When a neutral Mg vacancy (site 2 of 3) in rhombohedral magnesium aluminum oxide (Mg3Al2O6) (R3m, #160) (44-atom simulation cell) is calculated with PBEsol, the M_tot per cell is 2 μ_B and the maximum local spin moment is 0.456 μ_B. We ran PBEsol on a neutral N vacancy (site 2 of 3) in orthorhombic gallium aluminum nitride (Ga2AlN3) (Cmc2_1, #36) (24-atom simulation cell) (remark: doubtful) and found that its M_tot per cell is 0.180 μ_B and its maximum local spin moment is 0.031 μ_B. We ran RPBE on a Pb-for-In substitution in rhombohedral indium gallium aluminum oxide (InGa2AlO6) (R3, #146) (site fraction 1/4) and found that its M_tot per cell is 0.926 μ_B and its maximum local spin moment is 0.223 μ_B. When a N-for-O substitution (next to 1 Ge and 2 Si) in orthorhombic ordered Ge0.5Si0.5O2 (Cmmm, #65) (6.25% N doping, +1% biaxial strain in the (001) plane ({001} in the parent tetragonal cell)) is calculated with LDA, the M_tot per cell is 0.999 μ_B and the maximum local spin moment is 0.531 μ_B. We ran vdW-DF-cx on Sn substituting for Al in wurtzite AlN (P63mc) (1 in 24) and found that its M_tot per cell is 0.926 μ_B and its maximum local spin moment is 0.215 μ_B. When an In-for-Hf substitution in tetragonal barium hafnium zirconium oxide (Ba2HfZrO6) (P4/mmm, #123) (site fraction 1/4) is calculated with PBEsol (remark: doubtful), the M_tot per cell is 0.468 μ_B and the maximum local spin moment is 0.022 μ_B. We ran r2SCAN+rVV10 on a Cd-for-Al substitution (site 2 of 3) in trigonal ordered Ga0.625Al0.375Se (P3m1, #156) (site fraction 1/12) and found that its M_tot per cell is 0.975 μ_B and its maximum local spin moment is 0.058 μ_B. When a neutral Cr vacancy in spinel CdCr2Se4 (28-atom simulation cell) is calculated with PBEsol, the M_tot per cell is 18 μ_B and the maximum local spin moment is 2.751 μ_B. We ran r2SCAN on Fe substituting for Ti in SrTiO3 (P4mm) (under -0.8% of biaxial strain in the (001) plane, 12.5% Fe) and found that its M_tot per cell is 4 μ_B and its maximum local spin moment is 3.104 μ_B. When a neutral Zn-on-Sn antisite in ZnSnO3 (R32) (40-atom cell) is calculated with PBEsol (remark: doubtful), the M_tot per cell is 2 μ_B. We ran PBE on a neutral interstitial Cu atom in hexagonal lithium manganese fluoride (LiMnF3) (P6_322, #182) (30-atom simulation cell) (remark: not the ground state) and found that its M_tot per cell is 29.07 μ_B. We ran PBE on a neutral Hf vacancy (7-fold site) in monoclinic cadmium hafnium oxide (CdHfO3) (Cm, #8) (30-atom simulation cell) (remark: doubtful) and found that its M_tot per cell is 2 μ_B and its maximum local spin moment is 0.409 μ_B. We ran PBE on a P-for-O substitution in argutite (GeO2) (site fraction 1/16) and found that its M_tot per cell is 0.969 μ_B and its maximum local spin moment is 0.332 μ_B. We ran PW91 on Fe substituting for Ga (site 3 of 4) in Ga2AlAs3 (P3m1) (1 in 12) (remark: doubtful: the moment doesn't fit the electron count, so bands are partly filled on this k-mesh) and found that its M_tot per cell is 4.228 μ_B and its maximum local spin moment is 3.411 μ_B. When a neutral Na vacancy in orthorhombic sodium gold arsenide (Na2AuAs) (Cmcm, #63) (32-atom simulation cell) is calculated with PBE (remark: doubtful: the moment doesn't fit the electron count, so bands are partly filled on this k-mesh), the M_tot per cell is 0.806 μ_B and the maximum local spin moment is 0.049 μ_B. We ran LDA on a neutral interstitial H atom in orthorhombic GeSi11 (Pmm2, #25) (24-atom simulation cell) (remark: doubtful) and found that its M_tot per cell is 0.304 μ_B and its maximum local spin moment is 0.007 μ_B.